DFT results

crystal; space group; case; theory; result
InSn2Te2Se; Imm2, #44; -; DFT-r2SCAN; enthalpy of formation -0.32 eV/atom
NaBaTiTaO6; R3m, #160; -; G0W0 with the Bethe-Salpeter equation (from r2SCAN); "computed E_g^opt (G0W0+BSE) 3.44 eV; lowest G₀W₀-BSE excitation energy at Q = 0 3.44 eV; computed exciton binding energy E_b accounted for in the optical band gap 0.44 eV"
Sb3AsO6; Pc, #7; -; r2SCAN+rVV10; "mass per unit volume 5.18 g/cm³; ΔE vs. competing phases 34 meV per atom; E_coh 4.24 eV/atom"
CsLiZn2Br6; P1, #1; -; r2SCAN+rVV10; atomic volume 30.0 A^3/atom
SrPa2B2O8; R-3m, #166; -; DFT-HSE06; computed VBM–CBM gap 1.46 eV
BaMg2BiSb; P3m1, #156; carriers: electrons; PBEsol, with HSE06's band energies; "acoustic phonon contribution to electron resistivity (to the nearest 5%) 10 %; electron density-of-states effective mass (HSE06) 1.23 m_0"
Hf2S; P6_3/mmc, #194; -; anisotropic Eliashberg theory in r2SCAN; anisotropic Eliashberg T_c (r2SCAN) 0.0 K
Rb3InAs2; Ibam, #72; temperature: 300; r2SCAN+rVV10; κ_ph ∥ c (300 K, BTE, r2SCAN) 0.87 W m⁻¹ K⁻¹
(311)-oriented TiRe2Al surface; Fm-3m, #225; -; DFT-r2SCAN; surface energy γ 2.10 J/m2
AcZnIn; P6_3mc, #186; -; r2SCAN+rVV10; magnetic moment 0.00 μB/atom
CsTl3Mn2Sn2Te8; P222, #16; -; DFT-HSE06; computed band gap including spin-orbit coupling 1.35 eV
Y2InGa3O9; P63cm; -; DFT-r2SCAN; "modulus of rigidity 75 GPa; elastic modulus (E) 199 GPa"